crystal	space group	system	method	remark	E$_{vac}$ − E$_{CBM}$ [eV]
BeHg$_4$Te$_5$	-	slab cut parallel to the (010) plane, about 9 Å thick (on the ordered crystal's own axes)	r²SCAN	-	3.99
Al$_3$B$_2$As$_5$	R3m	(11$\bar{2}$0) surface plane, 5.6 Å film	r²SCAN	-	4.27
Cd$_3$ZnS$_2$Se$_2$	Amm2	(010) surface plane, 15.8 Å film	WC	-	4.15
Sc$_2$MoO$_6$	P4$_2$/mnm	(001) surface plane, 18.5 Å film	WC	-	2.43
CdZn$_2$O$_3$	Cc	(010) surface plane, 5.0 Å film	HSE06	-	3.74
BiIn$_3$Sb$_2$Te$_9$	Cm	two-dimensional crystal, 1 layer	BEEF-vdW	doubtful	5.03
Mn$_2$ZrWO$_8$	Cmmm	(010) surface plane, 10.5 Å film	HISS	not the ground state	5.23
Ga3NPSb	P3m1	(11-20) surface, 5.6 Å film	r²SCAN	-	4.38
Te$_2$Se	-	neutral $\mathrm{Vac_{Te}}$ (3-fold site) in a sheet, 48-atom cell	PBEsol	doubtful	4.78
Mg$_2$CdZnS$_4$	Cm	(010) surface plane, 6.0 Å film	HSE06	-	3.04
CdSnAsSb	Cc	(010) surface, 9.0 Å film	r2SCAN+D3(BJ)-ATM	-	4.31
MgVN$_2$	R$\bar{3}$m	(11$\bar{2}$0) surface plane, 4.3 Å film	SCAN+rVV10	-	3.71